Computed values

Compound, Symmetry, System, Functional, Result
Si4C, "I4_1/amd, No. 141", -, hybrid DFT (HSE06), N(E) within ~0.4 eV of EF 0.047 states/eV per atom
intermetallic Ga7Al3, "P-1, No. 2", "neutral Ga_Al defect (next to 2 Al and 10 Ga), 30-atom supercell, Ga-rich conditions", DFT-PBEsol, defect formation enthalpy ΔHf 0.1 eV
(11-20) delta-Pd2Al3 surface, -, d_slab = 8.4 Å, r2SCAN+D3(BJ), surface energy 1.8 J/m2
(100) intermetallic Ta4W4Mo3 surface, "C2/m, No. 12", d_slab = 14.3 Å, DFT-PBEsol, workfunction 3.9 eV